DFT results

Crystal; Case; Functional; Remark; Energy of the sextet relative to the doublet [kJ/mol]; Energy of the quartet relative to the doublet [kJ/mol]
gaseous Fe(triaz)3; triaz: 1,3-diisopropyltriazenido; ωB97M-V//PBE0-D3(BJ); a ground state's spin is unsure; 19.3; 53.6